DFT results

- trigonal RbPa2As3 [P-3m1]: DFT (PBE) formation energy -0.86 eV/atom
- CsTa3Se6 [P-31m], (0001) surface: DFT (PBE) surface energy 0.18 J/m2
- tetragonal BiOBr [P4/nmm]: r²SCAN+rVV10 (remark: no self-trapped carrier was found) electron self-trapping energy 0.00 eV
- Li2BeO2 [I-42d], (101) surface: DFT (r2SCAN) ionization potential 4.45 eV
- CsBa2PtAg4 [R-3m], (0001) surface: DFT (r2SCAN) surface energy 0.32 J/m2
- BN (3C polytype, 10 µm layer, dopant conc. 2E+15 cm⁻³): Golden-rule ionisation rates on PBE orbitals with energies corrected to HSE06 holes' ionisation threshold 7.93 eV
- CaAlGeH [R-3m]: hybrid DFT (HSE06) calculated least direct gap 1.14 eV
- orthorhombic YFeC2 [Amm2]: DFT (r2SCAN) volume 12.4 Å³/atom
- RbTlF2 [P4/nmm], (001) surface: r²SCAN+rVV10 ionization potential 5.75 eV
- Dy4Te3S4 [C2/m]: hybrid DFT (HSE06) (remark: 4f levels left out) calculated band gap 2.11 eV
- tetragonal YOBr (yttrium oxybromide) [P4/nmm]: GLLB-SC calculated band gap in GLLB-SC 7.96 eV
- Na3TlI4 [I4/mmm]: r²SCAN+rVV10 density 4.54 g/cm³, energy above competing phases 31 meV/atom, cohesive energy 2.70 eV/atom
- monoclinic ReP2 [C2/m], (110) surface: DFT (r2SCAN) surface energy 0.62 J/m2
- monoclinic K2NaInBr6 [P21/c]: DFT (r2SCAN) calculated band gap 3.13 eV
- hexagonal Ba2PtGe3 [P6/mmm], (20-21) surface: DFT (r2SCAN) surface energy 0.65 J/m2
- Li2TiMoO6 [Pnn2]: r²SCAN+rVV10 magnetic moment 0.00 μB/atom
- isolated Bi atom in bulk Ir subjected to −0.5 GPa at 400 °C: VASP (PBE) (remark: positive pressure is hydrostatic tension) exchange barrier 0.454 eV, solute's relaxation volume 8.74 Å³, attempt frequency 1.94 THz, log10 of the solute's D in cm²/s -22.83
- NC–Si–S–Si–F dimers at +1.6% strain: DFT (PBE) strain and crowding energy 0.61 eV per dimer
- triclinic K2Li3YO4 [P-1]: r²SCAN+rVV10 formation energy -2.27 eV/atom
- tetragonal AcRh2Si2 [I4/mmm]: DFT (r2SCAN) calculated band gap 0.00 eV
- Sr4CdRe2O12 [P-1]: DFT (r2SCAN) magnetic moment 0.00 μB/atom
- NaLi2TaSe4 [P-42m]: r²SCAN+rVV10 density 3.27 g/cm³, energy above competing phases 66 meV/atom, cohesive energy 4.05 eV/atom
- hexagonal Sc3Si5 [P-62m]: DFT (r2SCAN) magnetic moment 0.00 μB/atom
- ScNb9 [P4/mmm]: DFT (PBE) magnetic moment 0.00 μB/atom